hcp Cd(10-10) surface (space group P6_3/mmc), 7.6 Å film
functional: CHGNet 0.3.0 (machine-learned potential)
surface energy: 0.2 J/m²
lab value: Cd (phase not stated): mean surface energy = 0.67 J/m² (573 K)

IrTi5Hf2Si8 (space group Pm), neutral Va_Ti (site 3 of 5), 32-atom cell
functional: GGA-PBEsol
density of states within about 0.4 eV of the Fermi level: 0.466 states/eV per atom